First-principles data

When VReS2Se2 [P3m1] is calculated with PBE+D3(BJ), the density of states within about 0.2 eV of the Fermi level is 0.901 states/eV per atom, the spin polarisation near the Fermi level is -9.42 % and the largest spin moment on one atom is 0.211 μB.